gas-phase reaction SiHCl₃ + CH₃SH → SiHCl₂SCH₃ + HCl by transition-state theory with Eckart tunneling on PW6B95-D3(BJ)//ωB97X-D3(BJ) (remark: the same calculation in ωB97M-V missed its lab check on rates) → log10 k at 100 °C (high-pressure limit, k in cm³ molecule⁻¹ s⁻¹) -29.6, log10 k at 200 °C (high-pressure limit, k in cm³ molecule⁻¹ s⁻¹) -26.4, log10 k at 300 °C (high-pressure limit, k in cm³ molecule⁻¹ s⁻¹) -24.2, log10 k at 400 °C (high-pressure limit, k in cm³ molecule⁻¹ s⁻¹) -22.7
gas-phase formation of CoH(CO)₃ and Si(CH₂CHCH₂)(CH₃)₃ from Co(CH₂CHCH₂)(CO)₃ and SiH(CH₃)₃ via ligand exchange by transition-state theory with Eckart tunneling on PBE0-D3(BJ)//ωB97X-D3(BJ) (remark: not checked against measurements) → log10 k at 100 °C (high-pressure limit, k in cm³ molecule⁻¹ s⁻¹) -34.1, log10 k at 200 °C (high-pressure limit, k in cm³ molecule⁻¹ s⁻¹) -30.2, log10 k at 300 °C (high-pressure limit, k in cm³ molecule⁻¹ s⁻¹) -27.6, log10 k at 400 °C (high-pressure limit, k in cm³ molecule⁻¹ s⁻¹) -25.7